Simulation summary

When Ag3 Cu2 Pd1 Sn2 (space group Pm, #6) is calculated with DFT (r2SCAN), the density is 9.835 g/cm³, the mean distance to the nearest neighbour is 2.780 Å, the mean distance from Cu to its 12 nearest neighbours is 2.859 Å and the mean distance from Pd to its 12 nearest neighbours is 2.879 Å. When NbWNi2Ge2 (space group Pmn21) is calculated with DFT (r2SCAN), the density is 10.86 g/cm³, the mean distance to the nearest neighbour is 2.437 Å, the lattice constant a is 3.648 Å, the lattice constant b is 6.266 Å, the lattice constant c is 7.216 Å and the mean distance from Nb to its 16 nearest neighbours is 2.931 Å. We ran DFT (r2SCAN) on Al6 Cu2 Mo1 Nb3 (space group P3m1, #156) and found that its density is 6.218 g/cm³, its mean distance to the nearest neighbour is 2.591 Å, its lattice constant a is 5.100 Å, its lattice constant c is 7.868 Å, its mean distance from Nb to its 16 nearest neighbours is 2.969 Å and its mean distance from Mo to its 16 nearest neighbours is 2.959 Å. We ran DFT (r2SCAN) on IrPtPd4Ge8 (space group P-1) and found that its density is 9.746 g/cm³, its mean distance to the nearest neighbour is 2.503 Å, its lattice constant a is 6.370 Å, its lattice constant b is 6.801 Å, its lattice constant c is 6.848 Å and its mean distance from Pt to its 6 nearest neighbours is 2.532 Å. When B4 Ca1 Co4 Sr1 (space group F222, #22) is calculated with DFT (r2SCAN), the density is 5.464 g/cm³, the mean distance to the nearest neighbour is 2.154 Å, the lattice constant a is 5.652 Å, the lattice constant b is 8.754 Å, the lattice constant c is 9.992 Å and the mean distance from B to its 4 nearest neighbours is 1.982 Å. When Ag2 S2 Se1 Te1 Y2 (space group P1, #1) is calculated with DFT (r2SCAN), the density is 5.644 g/cm³, the mean distance to the nearest neighbour is 2.696 Å, the lattice constant a is 4.266 Å, the lattice constant b is 6.771 Å, the lattice constant c is 6.776 Å and the mean distance from Se to its 5 nearest neighbours is 2.828 Å. We ran DFT (r2SCAN) on Ge7 Pb2 Si1 (space group Imm2, #44) and found that its density is 6.136 g/cm³, its mean distance to the nearest neighbour is 2.489 Å, its lattice constant a is 4.150 Å, its lattice constant b is 20.99 Å, its lattice constant c is 5.909 Å and its mean distance from Si to its 4 nearest neighbours is 2.447 Å. We ran DFT-PBEsol on KNaTaNbS6 (space group P1) and found that its density is 3.965 g/cm³, its mean distance to the nearest neighbour is 2.467 Å, its lattice constant a is 5.698 Å, its lattice constant b is 6.231 Å, its lattice constant c is 6.232 Å and its mean distance from Nb to its 5 nearest neighbours is 2.369 Å. When Ba1 Ir2 Sr1 Ta2 (space group P4mm, #99) is calculated with DFT (r2SCAN), the density is 9.904 g/cm³, the mean distance to the nearest neighbour is 2.890 Å, the mean distance from Sr to its 14 nearest neighbours is 3.715 Å and the mean distance from Ba to its 14 nearest neighbours is 3.784 Å. We ran hybrid DFT (HSE06) on Ba5 O5 S1 Sr1 (space group Cm, #8) and found that its density is 5.454 g/cm³, its mean distance to the nearest neighbour is 2.621 Å, its lattice constant a is 7.026 Å, its lattice constant b is 11.86 Å, its lattice constant c is 6.897 Å and its β of the conventional cell is 110.1 °. When In5 O9 Y1 (space group Cm, #8) is calculated with DFT (r2SCAN), the density is 7.101 g/cm³, the mean distance to the nearest neighbour is 2.144 Å, the lattice constant a is 13.69 Å, the lattice constant b is 3.351 Å, the lattice constant c is 8.407 Å and the β of the conventional cell is 101.9 °. When As1 Cu1 K2 P1 Rb3 (space group R3m, #160) is calculated with hybrid DFT (HSE06), the density is 3.230 g/cm³, the mean distance to the nearest neighbour is 3.016 Å, the lattice constant a is 5.815 Å, the lattice constant c is 26.55 Å, the mean distance from P to its nearest neighbour is 2.231 Å and the mean distance from As to its nearest neighbour is 2.364 Å.